We ran DFT (r2SCAN) on Cu3In2GaSe6 (C2, #5) and found that its m_h* (∥ a) is 0.72 m_0, its b-axis hole effective mass is 0.78 m_0 and its out-of-plane hole effective mass (⊥ ab) is 0.93 m_0.
We ran r2SCAN+rVV10 on PdTiTe4 (P2/m, #10) and found that its single-crystal elastic constant C11 is 34.9 GPa, its single-crystal elastic constant C12 is 25.4 GPa, its single-crystal elastic constant C13 is 30.4 GPa, its single-crystal elastic constant C22 is 85.8 GPa, its single-crystal elastic constant C23 is 27.1 GPa and its single-crystal elastic constant C33 is 75.8 GPa.
When BaCaHgBi2 (Cmc21, #36) is calculated with r2SCAN+rVV10, the wavelength of the reflectance dip is 390 nm and the dip reflectance is 46 %.
We ran DFT (r2SCAN) on Ag2Pd2RhO6 (C2/m, #12) and found that its mean atoms-in-molecules (AIM) basin volume for Ag is 23.7 Å3, its mean atoms-in-molecules (AIM) basin volume for Pd is 11.9 Å3, its mean atoms-in-molecules (AIM) basin volume for Rh is 11.8 Å3 and its mean atoms-in-molecules (AIM) basin volume for O is 11.7 Å3.
When Na3Cu(NO3)(P2O7)·3H2O (P21/m, #11) is calculated with r2SCAN+U, the largest spin magnetic moment in an atom-centered sphere is 0.75 μ_B, the mean spin-splitting energy over the uppermost 1 eV of the occupied bands is 0.010 eV and the avg. spin splitting (CBM to CBM + 1 eV) is 0.003 eV.
We ran DFT (r2SCAN) on CaRu2Si2 (I4/mmm, #139) and found that its interband imaginary permittivity ε″ at 0.5 eV is 16, its interband imaginary permittivity ε″ at 0.75 eV is 30, its interband imaginary permittivity ε″ at 1 eV is 41, its interband imaginary permittivity ε″ at 1.25 eV is 31, its interband imaginary permittivity ε″ at 1.5 eV is 20 and its interband imaginary permittivity ε″ at 2 eV is 15.
We ran r2SCAN+rVV10 on Tl2PbS2 (P-3m1, #164) and found that its reflectance at 450 nm is 46 %, its reflectance at 550 nm is 42 %, its reflectance at 633 nm is 42 % and its reflectance at 650 nm is 41 %.
We ran DFT (r2SCAN) on CaCu2In5 (Immm, #71) and found that its L* (CIELAB colour) is 89, its redness (a*) is 0.00, its CIE b* is 3 and its metric chroma C*_ab is 3.